NMe3 adsorbed on amorphous HfO2 with 6.7 OH per nm², intact molecule, surface coverage 0.84 nm^-2 / ωB97M-V//r2SCAN+rVV10 (remark: not checked against measurements; one small patch, and a learned potential made the glass) / adsorption energy (negative if bound) -1.31 eV
β-MoSi2 (P6222), O on Si's site / DD-RSH-CAM (remark: this charge state isn't settled) / nearest-neighbour O–Si distance, charge state -4 1.73 angstrom / off-centre displacement of the O atom at charge -4 1.04 angstrom
8-formula-unit SrTiO₃ perovskite supercell with 4 Ba substituted for Sr, one quasi-random cell, (001) film at -1% biaxial strain, space group P42mc / HSE06 on r2SCAN+rVV10 geometries (remark: not checked against measurements; for one orientation of the dopants) / theoretical electronic band gap 3.4 eV
aqueous [Ni(C₃H₄N₂)(H₂O)₅]²⁺ ion, octahedral, triplet, ligand bound by 1 ring N, protonated at ring N; ligand, in any protonation state: imidazole / B3LYP-D4/C-PCM with no outer waters / O–H bond length for the most positively charged H 0.971 angstrom / zero-point vibrational energy 516.9 kJ/mol / coordination number of nickel 6
fragmentation of the Si(CH₃)₂(OC(CH₃)(CHC(CH₃)(O))) adsorbate into surface-bound Si(CH₃)(OC(CH₃)(CHC(CH₃)(O))) and CH₃ species on the molybdenum (110) surface / harmonic transition-state theory on r2SCAN+rVV10//rev-vdW-DF2 (remark: the same calculation in rev-vdW-DF2 missed its lab check on barriers) / log10 of the forward rate constant in s⁻¹ at 200 °C 8.2 / log10 of the forward rate constant in s⁻¹ at 300 °C 9.0 / log10 of the forward rate constant in s⁻¹ at 400 °C 9.6 / log10(k_rev/s⁻¹) at 300 °C, per site at unit coverages 4.1
β-Ga₂O₃, C_O–N_O complex, charge 0, spin 1/2, on the O site with 3 Ga at a mean 1.87 Å and the O site with 3 Ga at a mean 1.87 Å, about Cs symmetry, nucleus: Ga with 5 O at 1.94 to 2.10 Å and 1 N at 2.06 Å, 2.94 Å from the atom with the most spin / PBEsol on HSE06 geometries (remark: this charge is never the stable one; the isotropic part lacks core polarization) / isotropic hf interaction constant a of ⁶⁹Ga -22.2 MHz / anisotropic part (A∥ − a_iso)/2 of the ⁶⁹Ga hyperfine interaction -0.59 MHz
a shorted capacitor of tetragonal (P4mm) PbTiO3 (001) between Pt(001) electrodes, 17 cation planes thick, ending in PbO, fcc Pt strained to fit the film, abrupt single-domain model, with La in place of all the outermost cations at its top interface / r2SCAN+rVV10 (remark: not checked against measurements; carriers spilled into the film in r2SCAN+rVV10, so barriers and fields reflect a pinned band edge, not the interface; a band edge is near the Fermi level in r2SCAN+rVV10, so carriers may spill into the film; such voltages were far off in lab checks, mostly with the wrong sign) / internal bias voltage at zero displacement field (top minus bottom electron barrier height) -0.56 V
gaseous In(SiH3)3⁺, doublet, cation of: tris(silyl)indium / ωB97X-D3(BJ) / Hirshfeld charge of the indium atom 0.48 e / least positive Hirshfeld charge on one silyl ligand 0.12 e / most positive Hirshfeld charge on one silyl ligand 0.21 e / Hirshfeld spin on In 0.31 / lowest Hirshfeld spin population on one silyl ligand 0.00 / highest Hirshfeld spin population on one silyl ligand 0.39
gas-phase dissociative electron attachment e⁻ + tBuI → CH3CICH3⁻ + CH3, parent molecule: tert-butyl iodide / B2GP-PLYP-D3(BJ)//ωB97X-D3(BJ) (remark: not checked against measurements) / thermodynamic threshold (T = 0 K) 2.82 eV
cyclo[C(CH₂CH₃)(O)CHCHCHCH] surface species on rhodium (111) / rev-vdW-DF2 / smallest bond length between O of the adsorbate and Rh of the surface 1.97 angstrom / smallest bond length between C of the adsorbate and Rh of the surface 2.10 angstrom / max. C-C bond length (adsorbate) 1.56 angstrom / carbon–oxygen bond length in the adsorbate 1.41 angstrom
(1̄11)-oriented monoclinic ZrO₂ after surface hydroxylation (4.5 × 10¹⁴ OH/cm² in bridging sites), surface Zr atom (bonded to 6 O, and to O of the adsorbate; 1.8 Å below the adsorbate-free surface's top heavy atom) beside the adsorbed product of the step OH* + MeSO3H → O3SMe* + H2O, at a coverage of 0.75/nm² / PBEsol ΔSCF on r2SCAN+rVV10 geometries (remark: its lab check passed, but had no case like this; the product may have lower forms; less sure for a transition metal in a compound) / zirconium 3d5/2 core-electron binding energy shift (ΔCEBE) from the same level in the substrate 0.22 eV
a-InGaZnO₄ at a low density of 4.75 g/cm³, Zn atom (bonded to 4 O at 1.85 to 2.18 Å), no defects, quench #3 / r2SCAN meta-GGA (remark: such values missed their lab check; a learned potential made the glass) / electric quadrupole interaction constant C_Q(⁶⁷Zn) -35.0 MHz / electric-field-gradient (EFG) asymmetry η 0.34